DFT results

crystal, system, functional, remark, stacking energy relative to AbC AbC [meV per unit cell], vdW gap d_vdW (atomic plane to atomic plane) [Å], rigid-layer shear mode frequency [1/cm], interlayer breathing frequency ω_LB in the rigid-layer model [1/cm]
bilayer of BiTeI (I-Bi-Te from the bottom) on BiTeI (Te-Bi-I from the bottom) in AbC BcA stacking, "sites labeled bottom to top, uppercase for anions and lowercase for cations", LDA, not checked against measurements, 6.72, 3.140, 10.8, 23.1